DFT results

At the r2SCAN level, TaSbO4 [#52] shows a Sb quadrupolar coupling constant C_Q (absolute value) of 443 MHz and a maximum antimony nuclear quadrupole resonance (NQR) frequency of 130 MHz.
According to r2SCAN+rVV10, Ca4AsI5 [#12] has a Ca–As nearest-neighbor distance of 2.90 angstrom and a Ca–I nearest-neighbor distance of 3.10 angstrom.
At the r2SCAN+rVV10 level, Tl12O5Se [C2/m] shows a Tl–O nearest-neighbor distance of 2.52 angstrom and a Tl–Se nearest-neighbor distance of 2.93 angstrom.
At the r2SCAN level, ZnHf2ScN [#123] shows an imaginary part of the interband dielectric function at 3 eV of 19 and an imaginary part of the interband dielectric function at 5 eV of 5.5.
At the r2SCAN level, MgNi3B2 [P6422] shows an elastic constant C11 of 356 GPa, an elastic constant C12 of 146 GPa, an elastic constant C13 of 101 GPa, an elastic constant C33 of 471 GPa and an elastic constant C44 of 66.3 GPa.
According to r2SCAN, Cu3PdCa4 [#25] has an ε_1 at 633 nm of -8.8 and an imaginary permittivity ε″ at 633 nm of 13.
At the r2SCAN level, In3RhBa [#65] shows a bare intraband plasma frequency ħω_p of 3.43 eV, a minimum unscreened plasma energy over polarizations of 3.11 eV, a lowest plasmon energy ħω_pl of 11.33 eV, a plasmonic figure of merit −ε′/ε″ at 633 nm of 0.17, a solar absorptivity of the opaque material of 43 % and a visible light transmittance of a 10 nm film of 32 %.
At the GW (G0W0@r2SCAN) level, Al2GeO4 [#40] shows a computed electronic band gap of 6.8 eV.
At the r2SCAN + SOC level, PtKIO6 [#149] shows a valence-band spin-splitting energy of 150 meV and a spin splitting Δ_CB of 160 meV.
At the r2SCAN level, Pt4Ca2Si3As [#115] shows a formation enthalpy of -0.9 eV per atom.
According to r2SCAN+rVV10, CaSHI [#186] has a DOS effective mass m_d* of the conduction band of 1.8 m_e, a CB effective density of states at 300 K of 5.9e+19 cm⁻³, a gap to the next-higher conduction band of 0.13 eV, a hole mass of 1.4 m_e, a hole density-of-states effective mass of 2.4 m_e and an effective density of states in the valence band at 300 K of 9.3e+19 cm⁻³.
According to r2SCAN, ordered Mg1.5Zn4.5Pd [#71] has a number of 4d electrons per palladium atom in filled states of 9.6, an occupied Pd 4d band center relative to the Fermi level of -3.44 eV, a number of 3d electrons per zinc atom in filled states of 10 and an occupied Zn 3d band center relative to the Fermi level of -7.73 eV.